formula & space group & case & functional & remark & result \\
\hline
trigonal Fe$_2$RuS$_6$ & P$\bar{3}$ & - & r2SCAN+rVV10 & - & theoretical density 5.47 g/cm^3; formation energy ΔE$_{cp}$ relative to the most competing phases 18 meV per atom; cohesive energy E$_c$ 4.50 eV/atom \\
rhombohedral Na$_7$LuSeS & R$\bar{3}$m & - & DFT (r2SCAN) & - & E$_f$ -0.79 eV/atom \\
(201) monoclinic Pt$_2$TiO$_6$ surface & P2/m & - & DFT (r2SCAN) & may be polar & γ$_{surf}$ 0.64 J m⁻² \\
orthorhombic Cs$_2$LiTaO$_4$ & Pca2$_1$ & - & r2SCANh & - & calculated min. direct gap 5.89 eV; theoretical density 5.54 g/cm^3; formation energy ΔE$_{cp}$ relative to the most competing phases 37 meV per atom \\
CdAu2SiS4 & P-4 & - & DFT (r2SCAN) & - & theoretical density 4.66 g/cm^3; formation energy ΔE$_{cp}$ relative to the most competing phases 85 meV per atom; cohesive energy E$_c$ 3.50 eV/atom \\
(100) cubic Rb$_2$LiSbF$_6$ surface & Fm$\bar{3}$m & - & r2SCAN+rVV10 & - & γ$_{surf}$ 0.22 J m⁻² \\
orthorhombic BeSiB$_2$O$_6$ & Fdd2 & - & DFT (r2SCAN) & - & high-frequency dielectric constant ε$_∞$ (r2SCAN) 2.90 \\
orthorhombic NiBe$_3$ & Pmma & - & DFT (r2SCAN) & - & mean atomic volume 8.3 Å^3/atom \\
cubic BaSbO$_3$ & Fm$\bar{3}$m & - & DFT (r2SCAN) & - & E$_f$ -2.20 eV/atom \\
orthorhombic Co$_2$GaAs & Pmm2 & compare: mixture & RPBE against the same mixture relaxed again & - & RPBE energy relative to the mixture of competing phases -10 meV per atom \\
MgGa(CN2)N & P3m1 & - & r2SCANh & - & ε$_∞$ 3.77; lowest optical phonon frequency at Γ 81 cm⁻¹; ω$_{max}$(Γ) with LO–TO splitting 2412 cm⁻¹ \\
monoclinic GeSiAs$_2$ & Cm & - & DFT (r2SCAN) & - & static ε$_r$ 5.8 \\
(0001) hexagonal Ni$_5$O$_4$S surface & P6$_3$/mmc & another cut & DFT (r2SCAN) & may be polar & γ$_{surf}$ 2.65 J m⁻² \\
TiGeVO6 & Pna21 & - & Meep, on r2SCAN+U with the gap of HSE06 & - & WGP ER (λ = 193 nm) 41.7 dB; transmission of the wire grid at 193 nm 26 % \\
Sr2Pt2Ag & Immm & - & DFT (r2SCAN) & - & mean atomic volume 24.0 Å^3/atom \\
rhombohedral K$_3$NaSn$_4$O$_6$ & R3 & wavelength: 580, thickness: 600, diameter: 10, bias: 0.5, gap: HSE06, bands: semilocal & a photodiode's simulation (drift-diffusion, with HSE06's gap and AMSET on r2SCAN's bands) & - & photodiode 3 dB bandwidth 13.49 GHz; quantum efficiency η at λ = 580 nm 93 %; product of 3 dB bandwidth and QE 12.61 GHz; J$_{sat}$ 2586.2 A/cm² \\
orthorhombic YTaIr$_2$Sb$_2$ & Pmn2$_1$ & - & Meep, on r2SCAN with the gap of HSE06 & - & WGP ER (λ = 365 nm) 58.7 dB; transmission of the wire grid at 365 nm 57 % \\
(10$\bar{1}$0) hexagonal NaSnP surface & P6$_3$mc & - & r2SCAN+rVV10 & - & γ$_{surf}$ 0.72 J m⁻² \\
hexagonal KNaO$_2$ & P6$_3$/mmc & - & HSE06, on the structure from B3LYP & - & high-frequency dielectric constant (HSE06) 2.30 \\
Sc20Zr7N26 & R-3m & - & r2SCAN, for the best-conducting or the mean polarisation & - & lowest plasmon resonance energy (max-conductivity or avg. polarization) 1.97 eV \\
tetragonal Mg$_7$NiO$_8$ & P4/mmm & - & r2SCAN+U & - & theoretical density 3.99 g/cm^3; formation energy ΔE$_{cp}$ relative to the most competing phases 3 meV per atom \\
(100) tetragonal Ti$_2$TaGaH surface & P4/mmm & - & DFT (r2SCAN) & - & γ$_{surf}$ 1.96 J m⁻² \\
scheelite SrWO$_4$ & - & - & DFT (r2SCAN) & - & net spin moment 0.00 μ_B/atom \\
LaZnPO & P4/nmm & (101) surface & r2SCAN+rVV10 & - & γ$_{surf}$ 1.08 J m⁻² \\